Computed values

At the GGA-PBE level, a sheet of VReSe2S2 (-0.5% uniaxial strain in its plane, at right angles to a shortest lattice vector) shows an in-plane transverse strain of 0.117 %.
At the GGA-PBE level, a sheet of VNbS4 (-2% uniaxial strain along a shortest lattice vector) shows an in-plane transverse strain of 0.657 %.
According to GGA-PBEsol, a sheet of ordered MoS0.5Se1.5 (+0.8% uniaxial strain along a shortest lattice vector) has an in-plane transverse strain of -0.177 %.
According to GGA-PBE, a sheet of HfPtS2Te2 (-0.75% uniaxial strain along a shortest lattice vector) has an in-plane transverse strain of 0.129 %.
At the GGA-PBE level, a sheet of WTiMoS6 (+1% uniaxial strain in its plane, at right angles to a shortest lattice vector) shows an in-plane transverse strain of -0.226 %.
According to GGA-PBE, a sheet of ordered Hf0.5Ti0.5Se2 (+2% uniaxial strain along a shortest lattice vector) has an in-plane transverse strain of -0.389 %.
At the GGA-PBEsol level, a sheet of MoReTe4 (+2.4% uniaxial strain along a shortest lattice vector) shows an in-plane transverse strain of -0.961 %.
According to GGA-PBEsol, a sheet of TaWS2Se2 (-1.6% uniaxial strain in its plane, at right angles to a shortest lattice vector) has an in-plane transverse strain of 0.395 %.
At the GGA-PBEsol level, a sheet of CoTiO2Br2 (+2% uniaxial strain in its plane, at right angles to a shortest lattice vector) shows an in-plane transverse strain of -0.645 %.
At the GGA-PBEsol level, a sheet of NbMoS4 (+1.5% uniaxial strain in its plane, at right angles to a shortest lattice vector) shows an in-plane transverse strain of -0.369 %.
At the GGA-PBEsol level, a sheet of SbNbTe4 (+1% uniaxial strain in its plane, at right angles to a shortest lattice vector) shows an in-plane transverse strain of -0.296 %.
According to GGA-PBEsol, a sheet of Mo2ReS5Se (+2% uniaxial strain along a shortest lattice vector) has an in-plane transverse strain of -0.465 %.
At the r²SCAN level, a sheet of W3S5Se (+0.75% uniaxial strain along a shortest lattice vector) shows an in-plane transverse strain of -0.171 %.
According to GGA-PBEsol, a sheet of CdMnCl4 (+2% uniaxial strain in its plane, at right angles to a shortest lattice vector) has an in-plane transverse strain of -0.607 %.
According to GGA-PBE, a sheet of WMoO6 (+1.2% uniaxial strain along a shortest lattice vector) has an in-plane transverse strain of -0.263 %.
At the r²SCAN level, a sheet of TiSnSSe3 (+3% uniaxial strain along a shortest lattice vector) shows an in-plane transverse strain of -0.971 %.
According to GGA-PBEsol, a sheet of Cr3CoS4Br4 (-1.2% uniaxial strain along a shortest lattice vector) has an in-plane transverse strain of 0.147 %.
According to GGA-PBEsol, a sheet of ordered Hf0.5Zr0.5SnSe4 (-1.2% uniaxial strain along a shortest lattice vector) has an in-plane transverse strain of 0.426 %.
At the GGA-PBE level, a sheet of PbSnO2 (+1% uniaxial strain in its plane, at right angles to a shortest lattice vector) shows an in-plane transverse strain of -0.799 %.
According to DFT-LDA, a sheet of Ti2S3Se (+1% uniaxial strain along a shortest lattice vector) has an in-plane transverse strain of -0.333 %.
At the GGA-PBE level, a sheet of TaRe2S5Se (+2.4% uniaxial strain in its plane, at right angles to a shortest lattice vector) shows an in-plane transverse strain of -0.773 %.
According to GGA-PBEsol, a sheet of ordered Zr0.5Ti0.5SSe (+0.5% uniaxial strain in its plane, at right angles to a shortest lattice vector) has an in-plane transverse strain of -0.096 %.
According to GGA-PBE, a sheet of copper(I) iodide (-3% uniaxial strain in its plane, at right angles to a shortest lattice vector) (remark: doubtful) has an in-plane transverse strain of -0.025 %.
At the GGA-PBEsol level, a sheet of ordered HfSe1.5S0.5 (+1.6% uniaxial strain along a shortest lattice vector) shows an in-plane transverse strain of -0.317 %.
According to GGA-PBE, a sheet of PdTa2S3Se3 (+2.4% uniaxial strain in its plane, at right angles to a shortest lattice vector) has an in-plane transverse strain of -0.346 %.
At the GGA-PBEsol level, a sheet of MoReS3Se (-0.75% uniaxial strain along a shortest lattice vector) shows an in-plane transverse strain of 0.197 %.
According to GGA-PBEsol, a sheet of phosphorus (+0.8% uniaxial strain along a shortest lattice vector) has an in-plane transverse strain of -0.803 %.
At the GGA-PBEsol level, a sheet of gallium telluride (+1% uniaxial strain in its plane, at right angles to a shortest lattice vector) shows an in-plane transverse strain of -0.202 %.
At the GGA-PBE level, a sheet of HfZrSe2Te2 (+1.5% uniaxial strain along a shortest lattice vector) shows an in-plane transverse strain of -0.287 %.
According to GGA-PBEsol, a sheet of In3Al2GaSe4Te2 (+3% uniaxial strain along a shortest lattice vector) has an in-plane transverse strain of -0.785 %.
According to GGA-PBE, a sheet of ordered WSe1.5S0.5 (+1% uniaxial strain along a shortest lattice vector) has an in-plane transverse strain of -0.200 %.
According to r²SCAN, a sheet of HfSnS2Se2 (-2% uniaxial strain in its plane, at right angles to a shortest lattice vector) has an in-plane transverse strain of 0.474 %.